TaTiO<sub>4</sub> (tantalum titanium oxide) (Pmmm)
functional: PET-OMat-S (machine-learned potential)
volume: 11.5 A^3/atom